{"formula": "InAs", "sg": "F-43m", "case": "Lomer edge dislocation, Burgers vector 1/2⟨110⟩, line along ⟨110⟩, glide plane (001), core structure: 5/7 ring, dipole array with cores 21 Å apart", "xc": "DFT (r2SCAN)", "remark": "not checked against measurements; the cell has little or no gap, so it may not be converged; the crystal between the cell's cores is strongly sheared", "minimum bond angle at the As core [°]": 93, "max. bond angle, As dislocation core [°]": 127}
{"formula": "GaSb", "sg": "F-43m", "case": "perfect 60° dislocation, Burgers vector 1/2⟨110⟩, line along ⟨110⟩, glide plane (111), core structure: glide set, with a 5/7 ring and a single period, dipole array with cores 21 Å apart", "xc": "DFT (r2SCAN)", "remark": "not checked against measurements", "minimum bond angle at the Ga core [°]": 92, "max. bond angle, Ga dislocation core [°]": 143, "min. ΔV_Voronoi/V_bulk, Ga core [%]": -6.8, "maximum change in atomic Voronoi volume relative to bulk at the Ga core [%]": 13.5}
{"formula": "indium monophosphide", "sg": "F-43m", "case": "Shockley partial with its Burgers vector at 30° to the dislocation line, Burgers vector 1/6⟨112⟩, line along ⟨110⟩, glide plane (111), core structure: glide set, with its core atoms paired along the line, dipole array with cores 20 Å apart", "xc": "DFT (r2SCAN)", "remark": "not checked against measurements", "minimum bond angle at the P core [°]": 89, "max. bond angle, P dislocation core [°]": 127, "min. ΔV_Voronoi/V_bulk, P core [%]": -5.0, "maximum change in atomic Voronoi volume relative to bulk at the P core [%]": 9.8}
{"formula": "aluminum monophosphide", "sg": "F-43m", "case": "undissociated screw dislocation, Burgers vector 1/2⟨110⟩, line along ⟨110⟩, core structure: glide set, reconstructed with a double period, dipole array with cores 19 Å apart", "xc": "DFT (r2SCAN)", "remark": "not checked against measurements", "minimum bond angle at the core [°]": 91, "maximum bond angle at the dislocation core [°]": 127, "minimum relative change in atomic Voronoi volume at the dislocation core, relative to bulk [%]": -4.3, "most positive relative deviation of a core atom's Voronoi cell volume from its bulk value [%]": 10.2}
{"formula": "zinc monoselenide", "sg": "F-43m", "case": "60° perfect dislocation, Burgers vector 1/2⟨110⟩, line along ⟨110⟩, glide plane (111), core structure: glide set, with a 5/7 ring and a single period, dipole array with cores 20 Å apart", "xc": "DFT (r2SCAN)", "remark": "not checked against measurements", "minimum bond angle at the Zn core [°]": 92, "max. bond angle, Zn dislocation core [°]": 148, "min. ΔV_Voronoi/V_bulk, Zn core [%]": -5.8, "maximum change in atomic Voronoi volume relative to bulk at the Zn core [%]": 15.6}
{"formula": "zinc monoxide", "sg": "P6_3mc", "case": "basal-plane full screw dislocation, Burgers vector 1/3⟨11-20⟩, line along ⟨11-20⟩, core structure: shuffle set, in the middle of a six-membered ring, dipole array with cores 16 Å apart", "xc": "DFT (r2SCAN)", "remark": "not checked against measurements", "minimum bond angle at the core [°]": 88, "maximum bond angle at the dislocation core [°]": 132, "minimum relative change in atomic Voronoi volume at the dislocation core, relative to bulk [%]": -2.6, "most positive relative deviation of a core atom's Voronoi cell volume from its bulk value [%]": 0.6}
{"formula": "AlAs", "sg": "F-43m", "case": "Lomer edge dislocation, Burgers vector 1/2⟨110⟩, line along ⟨110⟩, glide plane (001), core structure: 5/7 ring, dipole array with cores 20 Å apart", "xc": "DFT (r2SCAN)", "remark": "not checked against measurements; the crystal between the cell's cores is strongly sheared", "minimum bond angle at the As core [°]": 93, "max. bond angle, As dislocation core [°]": 127, "min. ΔV_Voronoi/V_bulk, As core [%]": -10.4, "maximum change in atomic Voronoi volume relative to bulk at the As core [%]": 16.8}
{"formula": "germanium", "sg": "Fd-3m", "case": "60° perfect dislocation, Burgers vector 1/2⟨110⟩, line along ⟨110⟩, glide plane (111), core structure: shuffle set, reconstructed, split or spread over 6 Å, dipole array with cores 18 Å apart", "xc": "DFT (r2SCAN)", "remark": "not checked against measurements; the cell has little or no gap, so it may not be converged", "minimum bond angle at the core [°]": 82, "maximum bond angle at the dislocation core [°]": 159}
{"formula": "zinc telluride", "sg": "F-43m", "case": "60° perfect dislocation, Burgers vector 1/2⟨110⟩, line along ⟨110⟩, glide plane (111), core structure: glide set, with a 5/7 ring and a single period, dipole array with cores 21 Å apart", "xc": "DFT (r2SCAN)", "remark": "not checked against measurements; the cell has little or no gap, so it may not be converged", "minimum bond angle at the Te core [°]": 83, "max. bond angle, Te dislocation core [°]": 134}
{"formula": "boron monophosphide", "sg": "F-43m", "case": "Shockley partial with its Burgers vector at 30° to the dislocation line, Burgers vector 1/6⟨112⟩, line along ⟨110⟩, glide plane (111), core structure: glide set, with its core atoms paired along the line, dipole array with cores 15 Å apart", "xc": "DFT (r2SCAN)", "remark": "not checked against measurements", "minimum bond angle at the B core [°]": 88, "max. bond angle, B dislocation core [°]": 128, "min. ΔV_Voronoi/V_bulk, B core [%]": -6.2, "maximum change in atomic Voronoi volume relative to bulk at the B core [%]": 11.2}
{"formula": "gallium monophosphide", "sg": "F-43m", "case": "Frank partial at the edge of a vacancy-type faulted loop, Burgers vector 1/3⟨111⟩, line along ⟨110⟩, fault plane (111), lowest core structure found, dipole array with cores 17 Å apart", "xc": "DFT (r2SCAN)", "remark": "not checked against measurements", "minimum bond angle at the P core [°]": 83, "max. bond angle, P dislocation core [°]": 146, "min. ΔV_Voronoi/V_bulk, P core [%]": -7.7, "maximum change in atomic Voronoi volume relative to bulk at the P core [%]": 19.6}
{"formula": "boron nitride", "sg": "F-43m", "case": "60° perfect dislocation, Burgers vector 1/2⟨110⟩, line along ⟨110⟩, glide plane (111), lowest core structure found, dipole array with cores 12 Å apart", "xc": "DFT (r2SCAN)", "remark": "not checked against measurements", "minimum bond angle at the B core [°]": 97, "max. bond angle, B dislocation core [°]": 139, "min. ΔV_Voronoi/V_bulk, B core [%]": -8.7, "maximum change in atomic Voronoi volume relative to bulk at the B core [%]": 26.0}
{"formula": "aluminium antimonide", "sg": "F-43m", "case": "undissociated screw dislocation, Burgers vector 1/2⟨110⟩, line along ⟨110⟩, core structure: shuffle set, in the middle of a six-membered ring, dipole array with cores 21 Å apart", "xc": "DFT (r2SCAN)", "remark": "not checked against measurements", "minimum bond angle at the core [°]": 90, "maximum bond angle at the dislocation core [°]": 131, "minimum relative change in atomic Voronoi volume at the dislocation core, relative to bulk [%]": -2.3, "most positive relative deviation of a core atom's Voronoi cell volume from its bulk value [%]": 1.0}
{"formula": "Si", "sg": "Fd-3m", "case": "30° Shockley partial, Burgers vector 1/6⟨112⟩, line along ⟨110⟩, glide plane (111), core structure: glide set, with its core atoms paired along the line, dipole array with cores 18 Å apart", "xc": "DFT (r2SCAN)", "remark": "not checked against measurements", "minimum bond angle at the core [°]": 90, "maximum bond angle at the dislocation core [°]": 126, "minimum relative change in atomic Voronoi volume at the dislocation core, relative to bulk [%]": -5.0, "most positive relative deviation of a core atom's Voronoi cell volume from its bulk value [%]": 8.3}
{"formula": "carbon", "sg": "Fd-3m", "case": "Lomer dislocation, Burgers vector 1/2⟨110⟩, line along ⟨110⟩, glide plane (001), core structure: 5/7 ring, dipole array with cores 12 Å apart", "xc": "DFT (r2SCAN)", "remark": "not checked against measurements; the crystal between the cell's cores is strongly sheared", "minimum bond angle at the core [°]": 98, "maximum bond angle at the dislocation core [°]": 129, "minimum relative change in atomic Voronoi volume at the dislocation core, relative to bulk [%]": -14.0, "most positive relative deviation of a core atom's Voronoi cell volume from its bulk value [%]": 29.5}
{"formula": "SiC", "sg": "P63mc", "case": "basal 30° Shockley partial, 4H polytype, Burgers vector 1/3⟨1-100⟩, line along ⟨11-20⟩, glide plane (0001), core structure: shuffle set, without the glide set's core column, dipole array with cores 17 Å apart", "xc": "DFT (r2SCAN)", "remark": "not checked against measurements; the cell has little or no gap, so it may not be converged", "minimum bond angle at the C core [°]": 100, "max. bond angle, C dislocation core [°]": 121}
{"formula": "aluminium nitride", "sg": "P6_3mc", "case": "90° Shockley partial dislocation on the basal plane, Burgers vector 1/3⟨1-100⟩, line along ⟨11-20⟩, glide plane (0001), lowest core structure found, dipole array with cores 14 Å apart", "xc": "DFT (r2SCAN)", "remark": "not checked against measurements", "minimum bond angle at the N core [°]": 97, "max. bond angle, N dislocation core [°]": 129, "min. ΔV_Voronoi/V_bulk, N core [%]": -6.3, "maximum change in atomic Voronoi volume relative to bulk at the N core [%]": 12.3}
{"formula": "CdTe", "sg": "F-43m", "case": "90° Shockley partial, Burgers vector 1/6⟨112⟩, line along ⟨110⟩, glide plane (111), lowest core structure found, dipole array with cores 21 Å apart", "xc": "DFT (r2SCAN)", "remark": "not checked against measurements; the cell has little or no gap, so it may not be converged", "minimum bond angle at the Cd core [°]": 90, "max. bond angle, Cd dislocation core [°]": 124}
{"formula": "gallium monoarsenide", "sg": "F-43m", "case": "Shockley partial with its Burgers vector at 90° to the dislocation line, Burgers vector 1/6⟨112⟩, line along ⟨110⟩, glide plane (111), core structure: glide set, with the single-period reconstruction, dipole array with cores 20 Å apart", "xc": "DFT (r2SCAN)", "remark": "not checked against measurements; the cell has little or no gap, so it may not be converged", "minimum bond angle at the As core [°]": 90, "max. bond angle, As dislocation core [°]": 141}